* shorted metal-ferroelectric-metal structure of Pca2_1 HfO2(001) with Mo(110) as top and bottom electrodes, 8 cation planes thick, bcc Mo strained to fit the film, abrupt single-domain model, polarization counted from cubic fluorite, with 1/2 O added for each outermost cation at its top interface, polarized away from the top interface: RPBE on r²SCAN+rVV10 geometries (remark: not checked against measurements) change in electron barrier height at the top interface relative to the stoichiometric interface -0.16 eV
* (001)-oriented polar orthorhombic ZrO2 (space group Pca2_1) between short-circuited titanium-terminated TiN(111) electrodes, 8 cation planes thick, rock-salt TiN strained to fit the film, abrupt single-domain model, polarization counted from cubic fluorite, with 1/2 N added for each outermost cation at its top interface, polarized toward the top interface: RPBE on r²SCAN+rVV10 geometries (remark: not checked against measurements; a band edge is near the Fermi level in r2SCAN+rVV10, so carriers may spill into the film in the reference capacitor; electrons in the film probably pin an interface's barrier in the reference capacitor) change in electron barrier height at the top interface relative to the stoichiometric interface 0.21 eV